DFT results

In_i near the a-HfO2/a-In3GaZn2O8 interface, 1.0 Å into the amorphous HfO2 from interface 1, bonded to 4 O at charge +3, bonded to 1 In + 3 O at charge +1
functional: r2SCAN
remark: one site in one model; shallow levels aren't counted; includes a wider rearrangement of the stack
equilibrium charge state for EF = E_VBM of a-In3GaZn2O8: 3 e
stable charge q with the Fermi energy at the amorphous In3GaZn2O8 conduction-band edge: 1 e

Zn on Al's site near the interface of amorphous Al2O3 on amorphous In3GaZn2O8, 0.3 Å into the amorphous In3GaZn2O8 from interface 1, at a site bonded to 5 O
functional: HSE06
remark: one site in one model; shallow levels aren't counted
equilibrium charge state for EF = E_VBM of a-In3GaZn2O8: 1 e
stable charge q with the Fermi energy at the amorphous In3GaZn2O8 conduction-band edge: -1 e